When Cu2InScO4 (P2/m) is calculated with DD-PBE0, the theoretical energy gap is 2.97 eV. When tetragonal NaAgAl2S4 (sodium silver aluminum sulfide) (I-4) (under biaxial strain of -1% in the (001) plane) is calculated with HISS, the theoretical energy gap is 4.24 eV. In experiments on unstrained Ti2Rh (phase not stated), the band gap is 0 eV (a metal, no gap). When tetragonal intermetallic Ti2Rh (I4/mmm) (-1% axial strain in the [001] direction) is calculated with HSE, the theoretical energy gap is 0.00 eV. When monoclinic MgCdZn2S4 (magnesium cadmium zinc sulfide) (Cm) (under biaxial strain of +1.6% in the (001) plane) is calculated with HISS, the theoretical energy gap is 3.54 eV.